DFT results

With LDA, we obtain for Pb2STe (space group R3m) (R3m order with 38% unlike pairs) (remark: doubtful: it includes the strain energy of another functional's geometry) a configurational energy relative to the ordered R-3m structure containing 25% unlike pairs of -0.424 meV atom⁻¹.
Calculations on rhombohedral Pt1 S1 Se1 (space group R3m, #160) (R3m-ordered, unlike-pair fraction 12%) with PET-OMat-S (machine-learned potential) (remark: doubtful: it includes the strain energy of another functional's geometry) yield a configurational energy relative to the ordered R-3m structure containing 25% unlike pairs of -3.359 meV atom⁻¹.